First-principles data

## the fcc Rh(111) / 7 atomic planes of N-terminated rock-salt TaN(111) / fcc Rh(111) junction, listed from the bottom up, matched at 4:3:4 surface cells, strained by up to 0.1%, each crystal's close-packed rows turned from the last one's by 30° then 30°, the two leads aligned
r2SCAN results
remark: an idealized interface; a layer is distorted or partly rebuilt
interlayer spacing (between the TaN and the upper Rh): 2.73 Å
shortest N-Rh distance (between the TaN and the upper Rh): 3.18 Å
shortest Ta-Rh distance (between the TaN and the upper Rh): 2.67 Å